Calculated properties

When MnPd8Zn2 (Immm, no. 71) is calculated with r2SCAN, the Zn quadrupolar coupling magnitude is 2.55 MHz and the maximum zinc nuclear quadrupole resonance (NQR) frequency is 0.686 MHz.

When β-GaAlO3 is calculated with r2SCAN, the Al quadrupolar coupling magnitude is 3.83 MHz and the maximum aluminum nuclear quadrupole resonance (NQR) frequency is 1.12 MHz.

We ran r²SCAN+rVV10 on C7H9BrClNO4 (P-1, no. 2) and found that its Br quadrupolar coupling magnitude is 550 MHz, its maximum bromine nuclear quadrupole resonance (NQR) frequency is 276 MHz, its V_zz(Cl) is -0.76 ×10²¹ V/m², its EFG asymmetry parameter η at the Cl site is 0.49, its Cl quadrupolar coupling magnitude is 1.49 MHz and its maximum chlorine nuclear quadrupole resonance (NQR) frequency is 0.776 MHz.

When KNa2FeO3 (Pnma, no. 62) is calculated with r²SCAN+U, the Na quadrupolar coupling magnitude is 3.06 MHz, the maximum sodium nuclear quadrupole resonance (NQR) frequency is 1.59 MHz, the V_zz(Fe) is -6.89 ×10²¹ V/m² and the EFG asymmetry parameter η at the Fe site is 0.10.

When Mo2CrSi (P4_2/mmc, no. 131) is calculated with r2SCAN, the Cr quadrupolar coupling magnitude is 6.61 MHz, the maximum chromium nuclear quadrupole resonance (NQR) frequency is 3.30 MHz, the V_zz(Si) is 1.82 ×10²¹ V/m² and the EFG asymmetry parameter η at the Si site is 0.44.

When MnGe (P6_3/mmc, no. 194) is calculated with r2SCAN, the Ge quadrupolar coupling magnitude is 8.81 MHz and the maximum germanium nuclear quadrupole resonance (NQR) frequency is 1.47 MHz.

When Ba2AsS3Cl (Pnma, no. 62) is calculated with r²SCAN+rVV10, the Cl quadrupolar coupling magnitude is 4.32 MHz and the maximum chlorine nuclear quadrupole resonance (NQR) frequency is 2.16 MHz.

We ran r²SCAN+U on Li2CoAlO4 (C2/m) and found that its Co quadrupolar coupling magnitude is 12.7 MHz, its maximum cobalt nuclear quadrupole resonance (NQR) frequency is 2.69 MHz, its V_zz(Al) is 0.59 ×10²¹ V/m², its EFG asymmetry parameter η at the Al site is 0.07, its Al quadrupolar coupling magnitude is 2.11 MHz and its maximum aluminum nuclear quadrupole resonance (NQR) frequency is 0.631 MHz.

We ran r2SCAN on MgZrZnIn (Pmmm, no. 47) and found that its Zr quadrupolar coupling magnitude is 7.23 MHz, its maximum zirconium nuclear quadrupole resonance (NQR) frequency is 1.98 MHz, its V_zz(Zn) is 5.27 ×10²¹ V/m², its EFG asymmetry parameter η at the Zn site is 0.63, its Zn quadrupolar coupling magnitude is 15.5 MHz and its maximum zinc nuclear quadrupole resonance (NQR) frequency is 4.37 MHz.

When BaCuSn2Se4 (Cmcm, no. 63) is calculated with r²SCAN+rVV10, the Cu quadrupolar coupling magnitude is 12.6 MHz, the maximum copper nuclear quadrupole resonance (NQR) frequency is 6.34 MHz, the V_zz(Sn) is -2.75 ×10²¹ V/m² and the EFG asymmetry parameter η at the Sn site is 0.48.

We ran r2SCAN on Ti2CrIr2AuAl2 (P-4m2, no. 115) and found that its Cr quadrupolar coupling magnitude is 2.25 MHz, its maximum chromium nuclear quadrupole resonance (NQR) frequency is 1.12 MHz, its V_zz(Al) is -0.78 ×10²¹ V/m², its EFG asymmetry parameter η at the Al site is 0.53, its Al quadrupolar coupling magnitude is 2.75 MHz and its maximum aluminum nuclear quadrupole resonance (NQR) frequency is 0.787 MHz.

We ran r2SCAN on Ti3MnRu2Al3 (P-62m, no. 189) and found that its Mn quadrupolar coupling magnitude is 49.0 MHz, its maximum manganese nuclear quadrupole resonance (NQR) frequency is 14.7 MHz, its V_zz(Ru) is 0.46 ×10²¹ V/m², its EFG asymmetry parameter η at the Ru site is 0.00, its Ru quadrupolar coupling magnitude is 5.12 MHz and its maximum ruthenium nuclear quadrupole resonance (NQR) frequency is 1.54 MHz.